Computed values

Q: What does r2SCAN meta-GGA give for a N2 molecule at an interstitial site in amorphous InGaZnO with an In:Ga:Zn ratio of 3:1:2 (0 charge state, N2 molecule, neither N coordinated to a metal cation) (remark: a learned potential made the glass)?
A: The bond distance R_N–N is 1.093 Å, the wavenumber of the highest harmonic normal mode of the defect in a frozen host is 2413 cm-1 and the mean QTAIM charge of those N atoms is -0.02 e.

Task: estimate the r2SCAN meta-GGA result for a N2 molecule at an interstitial site in amorphous InGaZnO with an In:Ga:Zn ratio of 10:1:1 (charge 0, as an N2 molecule, with N bonded to In at 2.61 Å, and N bonded to no metal) (remark: a learned potential made the glass).
Answer: bond distance R_N–N 1.094 Å, wavenumber of the highest harmonic normal mode of the defect in a frozen host 2377 cm-1 and mean QTAIM charge of those N atoms -0.05 e

Task: estimate the r2SCAN meta-GGA result for the interstitial N2 molecule in Ga2O3 (amorphous) (0 charge state, N2 molecule, neither N coordinated to a metal cation) (remark: a learned potential made the glass).
Answer: bond distance R_N–N 1.093 Å, wavenumber of the highest harmonic normal mode of the defect in a frozen host 2402 cm-1 and mean QTAIM charge of those N atoms -0.03 e

Q: What does r2SCAN meta-GGA give for a N2 molecule at an interstitial site in amorphous InGaZnO with an In:Ga:Zn ratio of 1:1:2 (0 charge state, N2 molecule, neither N coordinated to a metal cation) (remark: a learned potential made the glass)?
A: The bond distance R_N–N is 1.094 Å, the wavenumber of the highest harmonic normal mode of the defect in a frozen host is 2392 cm-1 and the mean QTAIM charge of those N atoms is -0.04 e.

Task: estimate the r2SCAN meta-GGA result for an interstitial N2 molecule in amorphous In-Ga-Zn oxide (In:Ga:Zn = 2:1:3) (charge 0, as an N2 molecule, with N bonded to In at 2.60 Å, and N bonded to Zn at 2.42 Å) (remark: a learned potential made the glass).
Answer: bond distance R_N–N 1.099 Å, wavenumber of the highest harmonic normal mode of the defect in a frozen host 2311 cm-1 and mean QTAIM charge of those N atoms -0.08 e

Task: estimate the r2SCAN meta-GGA result for an interstitial N2 molecule in amorphous In-Ga-Zn oxide (In:Ga:Zn = 2:1:2) (charge 0, as an N2 molecule, with N bonded to no metal, and N bonded to Zn at 2.41 Å) (remark: a learned potential made the glass).
Answer: bond distance R_N–N 1.097 Å, wavenumber of the highest harmonic normal mode of the defect in a frozen host 2353 cm-1 and mean QTAIM charge of those N atoms -0.06 e

Q: What does r2SCAN meta-GGA give for interstitial molecular N2 in amorphous gallium zinc oxide (Ga:Zn = 1:2) (0 charge state, N2 molecule, neither N coordinated to a metal cation) (remark: a learned potential made the glass)?
A: The bond distance R_N–N is 1.094 Å, the wavenumber of the highest harmonic normal mode of the defect in a frozen host is 2399 cm-1 and the mean QTAIM charge of those N atoms is -0.03 e.

Q: What does r2SCAN meta-GGA give for (N2)_i in low-density a-InGaZnO4 (ρ = 5.53 g cm⁻³) (0 charge state, N2 molecule, neither N coordinated to a metal cation) (remark: a learned potential made the glass)?
A: The bond distance R_N–N is 1.094 Å, the wavenumber of the highest harmonic normal mode of the defect in a frozen host is 2398 cm-1 and the mean QTAIM charge of those N atoms is -0.04 e.